Calculated properties

At the LDA level, CuCN$_2$ (copper carbodiimide) (No. 14) shows a density of states within about 0.4 eV of the Fermi level of 0.438 states/eV per atom.
According to HSE06, Hf2MoTl (Cmmm) has a density of states within about 0.4 eV of the Fermi level of 0.394 states/eV per atom.
At the r2SCAN+SOC level, Ta$_2$Ti$_4$C$_3$N$_3$ (No. 156) shows a density of states within about 0.4 eV of the Fermi level of 0.318 states/eV per atom.
According to MS-B86bl, rocksalt titanium carbide (No. 225) has a density of states within about 0.4 eV of the Fermi level of 0.147 states/eV per atom.
At the HSEsol level, MnIrPtAu (Pmmm) shows a density of states within about 0.4 eV of the Fermi level of 0.594 states/eV per atom and a largest spin moment on one atom of 4.324 μB.
At the LDA level, Be3Cu5S6Se2 (P3m1) shows a density of states within about 0.4 eV of the Fermi level of 0.457 states/eV per atom.
At the LDA level, IrCoCuAl$_3$ (No. 99) shows a density of states within about 0.4 eV of the Fermi level of 0.319 states/eV per atom, a spin polarisation near the Fermi level of -0.73 % and a largest spin moment on one atom of 0.176 μB.
At the AM05 level, SnTaGe₂ (tin tantalum germanide) (P3m1) shows a density of states within about 0.4 eV of the Fermi level of 0.525 states/eV per atom.
At the HSE06 level, Ti3Ag5 (Amm2) shows a density of states within about 0.4 eV of the Fermi level of 0.475 states/eV per atom, a spin polarisation near the Fermi level of 1.15 %, a shear modulus (Hill average) of 33.84 GPa, a Young's modulus (Hill average) of 90.06 GPa, a highest zone-centre vibration of the computed cell of 215.1 cm⁻¹ and a largest spin moment on one atom of 1.339 μB.
At the HSE06 level, CrB-type strontium monosilicide (No. 63) shows a density of states within about 0.4 eV of the Fermi level of 0.279 states/eV per atom.
According to HSE06, PtSi$_2$ (No. 225) has a density of states within about 0.4 eV of the Fermi level of 0.222 states/eV per atom.
At the LDA level, Cr3PdN (Pm-3m) shows a density of states within about 0.4 eV of the Fermi level of 1.279 states/eV per atom.
At the r2SCAN level, La$_4$RuIrAg$_2$ (No. 6) shows a density of states within about 0.4 eV of the Fermi level of 0.636 states/eV per atom, a highest zone-centre vibration of the computed cell of 145.9 cm⁻¹ and an energy of mixing from La2IrAg and La2RuAg in the P21/m structure of -1.654 meV/atom.
At the r2SCAN level, TaNb$_3$Ga$_2$B$_2$ (No. 8) shows a density of states within about 0.4 eV of the Fermi level of 0.339 states/eV per atom, a highest zone-centre vibration of the computed cell of 696.7 cm⁻¹ and an energy of mixing from Ta2GaB and Nb2GaB in the R3m structure of 2.106 meV/atom.
At the WC level, IrPt$_2$ (No. 12) shows a density of states within about 0.4 eV of the Fermi level of 1.439 states/eV per atom.
At the PBEsol level, Sr3FeCu2O6 (C2/m) (on the lattice of Ca3FeCu2O6) shows a density of states within about 0.4 eV of the Fermi level of 0.197 states/eV per atom, a spin polarisation near the Fermi level of -36.54 % and a largest spin moment on one atom of 2.446 μB.
At the r2SCAN level, ScCoNi2B2 (Cccm) shows a density of states within about 0.4 eV of the Fermi level of 0.410 states/eV per atom and a highest zone-centre vibration of the computed cell of 717.8 cm⁻¹.
According to PBEsol, Zr$_6$Ta$_3$Ir$_2$Rh (No. 65) has a density of states within about 0.4 eV of the Fermi level of 0.898 states/eV per atom.
According to r2SCAN, Ca$_4$Cu$_4$SbAs$_3$ (No. 107) has a density of states within about 0.4 eV of the Fermi level of 0.083 states/eV per atom, a highest zone-centre vibration of the computed cell of 226.0 cm⁻¹ and an energy of mixing from CaCuAs and CaCuSb in the P4/nmm structure of 11.79 meV/atom.
According to HSE06, Nb$_3$VNi$_4$ (No. 107) has a density of states within about 0.4 eV of the Fermi level of 0.529 states/eV per atom, a highest zone-centre vibration of the computed cell of 277.3 cm⁻¹ and an energy of mixing from NbNi and VNi in the P4/nmm structure of 26.87 meV/atom.
At the LAK level, FeSn$_2$ (iron distannide) (No. 123) shows a density of states within about 0.4 eV of the Fermi level of 0.284 states/eV per atom, a spin polarisation near the Fermi level of 17.80 % and a largest spin moment on one atom of 2.445 μB. Measurements on FeSn2 (tetragonal, I4/mcm) find an ordered moment of 1.6 μB (for Fe, neutron diffraction).
According to HSE03, IrCo$_2$Ga$_3$ (No. 123) has a density of states within about 0.4 eV of the Fermi level of 0.326 states/eV per atom, a spin polarisation near the Fermi level of -35.41 % and a largest spin moment on one atom of 1.341 μB.
At the LDA level, Ti$_5$NbN$_6$ (No. 164) shows a density of states within about 0.4 eV of the Fermi level of 0.440 states/eV per atom.
At the PBEsol level, V3Zn6Al2Ga (C2/m) (at 4 GPa) shows a density of states within about 0.4 eV of the Fermi level of 0.388 states/eV per atom.